initially bare MgO(100), then modified (O replaced by 2 F: 5.7 per nm²), recoil ejection of MgF from the surface, kick along the outward normal to the group MgF as a whole with ligands that it shared with its neighbours, which has 1 Mg-O, 3 Mg-F and 2 F-Mg bonds to the surface and whose Mg lies 0.16 Å below the highest atom, 1.41 nm² cell at 0 K
functional: r2SCAN molecular dynamics
remark: not checked against measurements
estimated asymptotic outward kinetic energy of MgF for an initial recoil energy of 16.85 eV: 0.38 eV
estimated asymptotic outward kinetic energy of MgF for an initial recoil energy of 18.02 eV: 2.36 eV